(011)-oriented RbCON4H surface [P-1, no. 2], top layer N, then N and N, from the bulk band edges
functional: HSE06
ionization energy: 6.72 eV

strontium chromium molybdenum oxide (Sr3Cr2MoO9) [P-3m1, no. 164], (10-11) surface plane, top layer SrO, then CrO2, SrO and MoO2, from the bulk band edges
functional: HSE06
ionization energy: 5.22 eV

(210)-oriented luzonite-type In0.25Ga0.75As surface, top layer half a plane of Ga, then As, Ga (out of InGa) and As, from the bulk band edges
functional: r2SCAN+rVV10
ionization energy: 4.87 eV

Na5VO5 [Pbcm], (111) surface, ending in half a plane of Na4O2 over 2 Na, from the bulk band edges
functional: r2SCAN
ionization energy: 3.41 eV

Fe2(SeO3)3 [P63/m], (11-22) surface, ending in O (out of SeO) over 2 O (out of 3 O), SeO, 2 Fe (out of Fe2SeO), SeO (out of Fe2SeO), O (out of 3 O), Se (out of SeO) and O, from the bulk band edges
functional: r2SCAN+U
ionization energy: 6.95 eV

(001)-oriented ordered Mg0.125Zn0.875O surface [Cm, no. 8], top layer Zn2O2, then Zn2O2 and MgZnO2, from the bulk band edges
functional: HSE06
ionization energy: 7.06 eV

HP-Bi2O3 [P31c], (10-10) surface, ending in O over O and BiO, from the bulk band edges
functional: r2SCAN
ionization energy: 5.17 eV

CuNi9O10 [P-1], (2-21) surface, ending in CuNi9O10 over CuNi9O10, from the bulk band edges
functional: r2SCAN+U
ionization energy: 4.21 eV

cesium lead oxide (Cs4PbO3) [P2_1, no. 4], (001) surface plane, top layer Cs, then 2 Cs, from the bulk band edges
functional: r2SCAN+rVV10
remark: The ionisation energy lies outside the usual range, so it may be wrong
ionization energy: 1.69 eV

sodium beryllium arsenide (NaBeAs) [P6_3/mmc, no. 194], (11-24) surface plane, top layer NaBeAs, then NaBeAs, from the bulk band edges
functional: r2SCAN
ionization energy: 4.47 eV

LuTaO4 (lutetium orthotantalate) [I4_1/a, no. 88], (101) surface plane, top layer O, then Lu, from the bulk band edges
functional: HSE06
ionization energy: 6.70 eV

(001)-oriented V2O3(OH)2 surface [C2/m, no. 12], top layer H, then O, from the bulk band edges
functional: HSE06
ionization energy: 5.69 eV